Q: What does r2SCAN give for Sb substituting for Si at the (101) twin boundary in MnP-type NiSi (substituting on the most compressed Si site, one solute atom per 1.01 nm²) (remark: not checked against measurements)?
A: The segregation energy E_seg (zero: solute substituting in bulk NiSi, negative: bound) is 0.12 eV.